With rev-vdW-DF2, we obtain for one tin atom incorporated on the silicon sublattice of Ti5Si3 at 5.1 Å below the Si/Ti-terminated (0001) face (remark: this method missed its lab check on pure metals) an impurity formation energy E_form for Sn in place of Si, relative to the elemental solids α-Sn and Si of 1.46 eV.
With r2SCAN on HSE06 geometries, we obtain for Na on Sr's site next to Na on Sr's site in tetragonal SrTiO3 (I4/mcm) (charge -1, spin 1/2, about C1 symmetry, nucleus: Na with 8 O at 2.54 to 2.85 Å, part of the defect, 2.83 Å from the atom with the most spin) (remark: this charge is never the stable one; some of the distortion may be the host's own) a C_Q(²³Na) of 0.53 MHz and a ∫(ρ↑ − ρ↓) dV over the atom's Voronoi cell of -0.001 electrons.
Calculations on near-interfacial nitrogen vacancy in the Al2O3/Al0.25Ga0.75N(0001) system (Ga-face (0001) Al0.25Ga0.75N against Al2O3, interface 1, 1.5 Å into the Al0.25Ga0.75N, local environment 1 Al + 3 Ga) with HSE (remark: one site in one model; the defect moves or rebonds away from this site; a lower state of another sort isn't counted; not converged with the cell's size; this method missed its lab check) yield a U_eff = E(q+1) + E(q−1) − 2E(q) at q = +2 of -0.10 eV.
With r2SCAN+rVV10, we obtain for the band of the antisymmetric Hf-Cl stretch of Cl bonded to Hf (one mode per cell) at the reacting site after the step O-H* + HfCl4 → O-HfCl3* + HCl on amorphous SiO2 with 4.1 OH/nm² (lateral cell size 1.5 nm²) (remark: such values missed their lab check in r2SCAN+rVV10; one small patch, and a learned potential made the glass; the product may have lower forms; less sure, as it couples to atoms that were held) a harmonic frequency ω of 328 cm-1 and a harmonic wavenumber with deuterium substituted for hydrogen of 324 cm-1.
Calculations on Cl diffusion along the coincident-site Rh(111)/Si3N4(0001) heterointerface (β-Si3N4) (25:3 heterointerface supercell, azimuthal angle 30°, misfit strain of 2% and 2% accommodated in Si3N4) with GGA-PBEsol (remark: the same calculation in r2SCAN missed its lab check; an idealized interface) yield a segregation energy from the energetically most favorable site in bulk rhodium (negative if exothermic) of -2.22 eV.
Calculations on a freestanding 1.17 nm (112) film of Al3Hf (I4/mmm, #139) (D0_22, 5 atomic layers thick, T = 300 K, transport along [11-1]) with RPBE on rescaled r2SCAN geometries (remark: not checked against measurements) yield a ballistic conductance per unit width at E − E_F = -0.2 eV of 5.90 G₀/nm, a ballistic conductance per unit width at E − E_F = -0.1 eV of 5.63 G₀/nm, a ballistic conductance per unit width at E − E_F = +0.1 eV of 7.04 G₀/nm and a ballistic conductance per unit width at E − E_F = +0.2 eV of 6.73 G₀/nm.
Calculations on the reaction Sr* + CO(g) → Sr(CO)* at a top Sr atom (originally bonded to 7 F) on SrF2(111) (lateral cell area of 1.29 nm²) with rev-vdW-DF2//r2SCAN+rVV10 (remark: not checked against measurements) yield a reaction energy of ligand uptake of -0.20 eV.
Calculations on an O vacancy near the interface of SiO2 on the polar faces of GaN (3.0 Å into the amorphous SiO2 from interface 1, the Ga face, (0001), of GaN against SiO2, total charge 0, reaction: Si-Si + H2O → Si-OH + H-Si) with r2SCAN + harmonic transition-state theory (remark: one path at one site in one model; may include a change elsewhere in the stack; only H's modes are counted; no tunnelling; not checked against measurements) yield a k_H/k_D for the forward reaction at 125 °C of 4.1, a k_H/k_D for the forward reaction at 400 °C of 2.4, a hydrogen-to-deuterium isotope effect on the backward reaction rate at 125 °C of 2.4 and a hydrogen-to-deuterium isotope effect on the backward reaction rate at 400 °C of 1.8.
With r²SCAN, we obtain for cubic SiC (3C, F-43m) with 3.12% of the carbon atoms replaced by vanadium (1.5×10²¹ cm⁻³) (neutral dopant in a 3m configuration, repeated periodically, cell clamped at the dopant-free r2SCAN lattice, SO coupling ignored) (remark: not checked against measurements; its carriers are neither clearly free nor bound; the valence band edge is ill-defined) a centroid of the minority-spin V d resonance in the conduction band, measured from the valence band maximum of 3.49 eV, a lower band edge of the minority-spin V d states inside the conduction band, above E_V of 2.00 eV, a top of the spin-minority V d states lying in the conduction band relative to the valence band maximum of 5.19 eV, a minority-spin V d-level occupancy in the CB of 0.0 % and a V weight of the minority-spin V d level in the CB of 37 %.
Calculations on an O atom (bonded to 4 In; to 3 In and 1 Ga without the defect; 3.35 Å from the defect) at an O vacancy (charge 0; the missing O was bonded to 3 In and 1 Ga; nearest metals Ga at 1.5 Å, In at 2.2 Å, In at 2.2 Å, In at 2.8 Å and In at 3.6 Å) in amorphous indium gallium zinc oxide with an atomic ratio of In:Ga:Zn = 10:1:1 with r²SCAN (remark: not checked against measurements; a learned potential made the glass; the structure isn't a minimum in HSE06; includes a lasting rearrangement of the glass; with the core hole its sign may differ) yield an initial-state O 1s binding energy relative to the average for oxygen in the defect-free film of -0.06 eV and an initial-state chemical shift of the O 1s XPS binding energy from the same atom's defect-free value of -0.24 eV.
Calculations on an O atom (neighbours Zn at 1.90 Å (which has 4 O), In at 2.07 Å (5 O), In at 2.11 Å (5 O); 2.89 Å from the defect) at an O vacancy (charge +2; the missing O was bonded to 3 In and 1 Zn; nearest metals Zn at 2.1 Å, In at 2.5 Å, In at 2.6 Å, In at 2.8 Å and Zn at 3.1 Å) in amorphous indium gallium zinc oxide with an atomic ratio of In:Ga:Zn = 5:1:3 with LAK with a full core hole on r2SCAN geometries (remark: such values missed their lab check; a learned potential made the glass; includes a lasting rearrangement of the glass) yield an O K-edge NEXAFS onset shift referenced to the same atom without the defect of -0.62 eV and an O K-edge XAS centroid shift vs. the same atom in the defect-free structure of 0.15 eV.
Calculations on the reaction AlH3(N(CH3)3)* → AlH3* + N(CH3)3* on Al/Ni-terminated NiAl(110) precovered with 3.0 (EtCp) per nm² (1.64 nm² cell) with rev-vdW-DF2 (remark: this method missed its lab check on clean surfaces' barriers; the layer rearranges into a higher form than its reference, and a lower one may exist; only an estimate, as no saddle converged) yield an activation energy from the adsorbed reactant of 0.65 eV.
Calculations on an ordered monolayer of the phosphonic acid C2H7O3P (R-PO(OH)2 → RPO3H* + H*, R = ethyl, H* on a surface anion) on bare wurtzite ZnO(10-10) with optB88-vdW on rev-vdW-DF2 geometries (remark: not checked against measurements; a small difference, which magnifies errors; at one density or more, protons moved, so the layer isn't quite the equation's product) yield an energy change per molecule added on taking the packing density from 2.39 to 2.98 per nm² (negative if energy is released) of -3.6 eV.
Calculations on the aqueous Si-Si cleavage reaction between HF and the Si(SiH3)(OH)2-SiH3 cluster model of silicon (microsolvated by 6 extra waters, 1 mol/L etchant, associative route) with ωB97M-V/SMD//B3LYP-D4 (remark: this method missed its lab check; in ωB97M-V/SMD it lies below a neighboring minimum, so is no barrier from that side) yield a Gibbs energy ΔG of transition state 3 (hydrogen transfer step) with respect to infinitely separated reactants at 25 °C of 46.3 kJ mol⁻¹.
Calculations on the sublimation 1/2 Zn2(C9H20N3)2(hmds)2(s) → ZnC15H38N4Si2(g) (C9H20N3 has SMILES CCN(CC)C(=[N-])N(CC)CC) (molecular solid, P-1, 2 f.u. per primitive cell) with PBE0-D4//rev-vdW-DF2 (remark: the same calculation in rev-vdW-DF2 missed its lab check on differences between like compounds) yield an electronic energy change on sublimation (no vibrational terms) of 179.5 kJ mol⁻¹ and a molar enthalpy of sublimation at T = 298 K, taken as the electronic sublimation energy minus 2RT of 174.6 kJ mol⁻¹.
Calculations on dipalladium silicide (Pd2Si) (P-62m, #189) (Fe2P-type) with RPBE yield a cell length a of 6.570 angstrom and a unit-cell parameter c of 3.543 angstrom. In the lab, Pd2Si (P-62m) shows a = 6.496, c = 3.433 Å (Fe2P type).